First-principles data

According to r2SCAN, ZnCrO4 (Cmcm) (at 600 K) has a frequency below which heat is carried in 100 nm grains (50%) of 83 cm-1 and a frequency below which heat is carried in 100 nm grains (90%) of 250 cm-1.
According to r2SCAN+rVV10, Ca4As2Te (Fd-3m) (calculated at 300 K) has a frequency below which heat is carried in 100 nm grains (50%) of 62 cm-1 and a frequency below which heat is carried in 100 nm grains (90%) of 118 cm-1.
At the r2SCAN+U level, CoGaTeO6 (P42nm) (at 600 K) shows a frequency below which heat is carried in 100 nm grains (50%) of 126 cm-1 and a frequency below which heat is carried in 100 nm grains (90%) of 267 cm-1.
At the r2SCAN level, barium hydride chloride (P4/nmm) (calculated at 300 K) shows a frequency below which heat is carried in 100 nm grains (50%) of 66 cm-1 and a frequency below which heat is carried in 100 nm grains (90%) of 108 cm-1.
At the r2SCAN+rVV10 level, Mg2Ga2Te5 (P-3m1) (calculated at 300 K) shows a frequency below which heat is carried in 100 nm grains (50%) of 52 cm-1 and a frequency below which heat is carried in 100 nm grains (90%) of 81 cm-1.
At the r2SCAN level, CaMnOSe (Cmc2_1) (calculated at 300 K) shows a frequency below which heat is carried in 100 nm grains (50%) of 62 cm-1 and a frequency below which heat is carried in 100 nm grains (90%) of 168 cm-1.
According to r2SCAN, MnTiVSe4 (Cm) (at 300 K) has a frequency below which heat is carried in 100 nm grains (50%) of 63 cm-1 and a frequency below which heat is carried in 100 nm grains (90%) of 140 cm-1.
According to r2SCAN, Cs2NaVO4 (P21/m) (at 300 K) has a frequency below which heat is carried in 100 nm grains (50%) of 35 cm-1 and a frequency below which heat is carried in 100 nm grains (90%) of 150 cm-1.
At the r2SCAN+rVV10 level, YPaS4 (C2/m) (at 600 K) shows a frequency below which heat is carried in 100 nm grains (50%) of 62 cm-1 and a frequency below which heat is carried in 100 nm grains (90%) of 134 cm-1.
According to r2SCAN, β-osmium tetraphosphide (calculated at 600 K) has a frequency below which heat is carried in 100 nm grains (50%) of 94 cm-1 and a frequency below which heat is carried in 100 nm grains (90%) of 219 cm-1.
At the r2SCAN+rVV10 level, Mn3PS8 (R-3m) (calculated at 600 K) shows a frequency below which heat is carried in 100 nm grains (50%) of 107 cm-1 and a frequency below which heat is carried in 100 nm grains (90%) of 207 cm-1.
At the r2SCAN level, Ca2ZrSnO6 (R3) (calculated at 300 K) shows a frequency below which heat is carried in 100 nm grains (50%) of 98 cm-1 and a frequency below which heat is carried in 100 nm grains (90%) of 264 cm-1.
At the r2SCAN+U level, NiCoF4 (Cmmm) (calculated at 300 K) shows a frequency below which heat is carried in 100 nm grains (50%) of 116 cm-1 and a frequency below which heat is carried in 100 nm grains (90%) of 238 cm-1.
According to r2SCAN+rVV10, CrTeS4 (P2/m) (calculated at 600 K) has a frequency below which heat is carried in 100 nm grains (50%) of 78 cm-1 and a frequency below which heat is carried in 100 nm grains (90%) of 171 cm-1.
At the r2SCAN level, ZrS2 (Fd-3m) (at 600 K) shows a frequency below which heat is carried in 100 nm grains (50%) of 50 cm-1 and a frequency below which heat is carried in 100 nm grains (90%) of 97 cm-1.
According to r2SCAN+U+rVV10, NiSO4 (P21/m) (at 300 K) has a frequency below which heat is carried in 100 nm grains (50%) of 82 cm-1 and a frequency below which heat is carried in 100 nm grains (90%) of 203 cm-1.
According to r2SCAN, Na2Fe2OSe2 (I4/mmm) (at 300 K) has a frequency below which heat is carried in 100 nm grains (50%) of 71 cm-1 and a frequency below which heat is carried in 100 nm grains (90%) of 162 cm-1.
According to r2SCAN, Sr3HoRhO6 (R-3c) (at 600 K) has a frequency below which heat is carried in 100 nm grains (50%) of 76 cm-1 and a frequency below which heat is carried in 100 nm grains (90%) of 203 cm-1.
According to r2SCAN, PdV2O6 (C2/c) (calculated at 300 K) has a frequency below which heat is carried in 100 nm grains (50%) of 76 cm-1 and a frequency below which heat is carried in 100 nm grains (90%) of 371 cm-1.
According to r2SCAN, PdGeS (Pca2_1) (calculated at 600 K) has a frequency below which heat is carried in 100 nm grains (50%) of 76 cm-1 and a frequency below which heat is carried in 100 nm grains (90%) of 131 cm-1.
According to r2SCAN, BaLaGa3O7 (Cmm2) (calculated at 300 K) has a frequency below which heat is carried in 100 nm grains (50%) of 58 cm-1 and a frequency below which heat is carried in 100 nm grains (90%) of 351 cm-1.
At the r2SCAN level, ZnBe2Te3 (Cc) (at 300 K) shows a frequency below which heat is carried in 100 nm grains (50%) of 66 cm-1 and a frequency below which heat is carried in 100 nm grains (90%) of 126 cm-1.
According to r2SCAN+rVV10, manganese thiophosphate (P-31m) (calculated at 300 K) has a frequency below which heat is carried in 100 nm grains (50%) of 60 cm-1 and a frequency below which heat is carried in 100 nm grains (90%) of 117 cm-1.
At the r2SCAN level, RbNa2BO3 (Pmmn) (calculated at 300 K) shows a frequency below which heat is carried in 100 nm grains (50%) of 70 cm-1 and a frequency below which heat is carried in 100 nm grains (90%) of 214 cm-1.
At the r2SCAN+rVV10 level, Ba4TiP4 (P-43n) (calculated at 600 K) shows a frequency below which heat is carried in 100 nm grains (50%) of 28 cm-1 and a frequency below which heat is carried in 100 nm grains (90%) of 49 cm-1.
According to r2SCAN+rVV10, Sn3Se2S2 (C2/m) (at 600 K) has a frequency below which heat is carried in 100 nm grains (50%) of 41 cm-1 and a frequency below which heat is carried in 100 nm grains (90%) of 143 cm-1.
At the r2SCAN level, copper iron tin sulphide (P-42m) (calculated at 300 K) shows a frequency below which heat is carried in 100 nm grains (50%) of 53 cm-1 and a frequency below which heat is carried in 100 nm grains (90%) of 95 cm-1.
At the r2SCAN level, Sr3Al2N4 (Pnna) (calculated at 600 K) shows a frequency below which heat is carried in 100 nm grains (50%) of 110 cm-1 and a frequency below which heat is carried in 100 nm grains (90%) of 463 cm-1.
At the r2SCAN level, LaGeS3 (P2_1/c) (calculated at 300 K) shows a frequency below which heat is carried in 100 nm grains (50%) of 40 cm-1 and a frequency below which heat is carried in 100 nm grains (90%) of 96 cm-1.
According to r2SCAN+rVV10, MnIn2SeS3 (P1) (at 600 K) has a frequency below which heat is carried in 100 nm grains (50%) of 38 cm-1 and a frequency below which heat is carried in 100 nm grains (90%) of 72 cm-1.
At the r2SCAN+rVV10 level, platinum sesquisulfide (R-3m) (calculated at 300 K) shows a frequency below which heat is carried in 100 nm grains (50%) of 90 cm-1 and a frequency below which heat is carried in 100 nm grains (90%) of 150 cm-1.
At the r2SCAN+rVV10 level, Cs2AgTaS4 (Fddd) (calculated at 300 K) shows a frequency below which heat is carried in 100 nm grains (50%) of 30 cm-1 and a frequency below which heat is carried in 100 nm grains (90%) of 115 cm-1.